Calculated properties

ωB97X-D3(BJ) gives gaseous Co(CO)(NO)(PMe3)⁺ (doublet, cation of: carbonyl(nitrosyl)(trimethylphosphine)cobalt) a Co–C distance (center to ligand) of 1.934 angstrom, a R_Co–N of 1.757 angstrom, a R_Co–P of 2.313 angstrom, a C–Co–N interatomic angle of 127 deg, a C–Co–P interatomic angle of 101 deg and a N–Co–P interatomic angle of 132 deg. ωB97X-D3(BJ) predicts that the transition state of the gas-phase reaction CoCp2 + Si(OCH3)(OSiH3)3 → Co(CH3O)Cp + Si(OSiH3)3(cyclo[CHCHCHCHCH]) (doublet path, step 2 of 2; second reactant: a molecular model of a methoxy group; surface modeled: silica) (remark: another of the model's groups binds in the highest saddle, which may lie too low; spin-contaminated) has a scissile Co–C bond distance of 2.37 angstrom, a bond order (Mayer) of the Co–C bond broken on going from reactants to products of 0.24, a scissile Si–O bond distance of 1.87 angstrom, a bond order (Mayer) of the Si–O bond broken on going from reactants to products of 0.67, a cobalt–oxygen distance for the bond that the reaction forms of 1.90 angstrom and a Mayer bond order for the cobalt–oxygen bond established in the course of the reaction of 0.52. ωB97X-D3(BJ) gives the gas-phase protolysis Co(EtCp)2 + N2H4 → Co(NH2NH)(EtCp) + EtCpH (EtCpH: 1-ethylcyclopentadiene) a r(Co–C) of the reacting bond in the first reactant of 2.08 angstrom, a Mayer bond order in reactant 1 of the Co–C bond involved in the reaction of 2.16, a Co Hirshfeld charge (first reactant) of 0.11 e, a H–N bond length (reacting bond, second reactant) of 1.02 angstrom and a H-N Mayer BO (reacting bond, reactant 2) of 0.99. ωB97X-D3(BJ) gives an intermediate of the gas-phase ligand exchange Co(CH2CHCH2)(CO)3 + BCl3 → CoCl(CO)3 + BCl2CH2CHCH2 (singlet, with both the old and the new bonds) a scissile Co–C bond distance of 2.12 angstrom, a bond order (Mayer) of the Co–C bond broken on going from reactants to products of 1.13, a scissile B–Cl bond distance of 2.07 angstrom, a bond order (Mayer) of the B–Cl bond broken on going from reactants to products of 0.67, a cobalt–chlorine distance for the bond that the reaction forms of 2.27 angstrom and a Mayer bond order for the cobalt–chlorine bond established in the course of the reaction of 0.70. ωB97X-D3(BJ) gives the transition state of the gas-phase reaction CoCp(CO)2 + SiF(OSiH3)3 → CoF(CO)2 + Si(OSiH3)3(cyclo[CHCHCHCHCH]) (singlet path, step 2 of 2; second reactant: a molecular model of a fluoride; surface modeled: silica) (remark: another of the model's groups binds in the highest saddle, which may lie too low) a scissile Co–C bond distance of 2.04 angstrom, a bond order (Mayer) of the Co–C bond broken on going from reactants to products of 2.36, a scissile Si–F bond distance of 1.96 angstrom, a bond order (Mayer) of the Si–F bond broken on going from reactants to products of 0.46, a cobalt–fluorine distance for the bond that the reaction forms of 2.00 angstrom and a Mayer bond order for the cobalt–fluorine bond established in the course of the reaction of 0.38.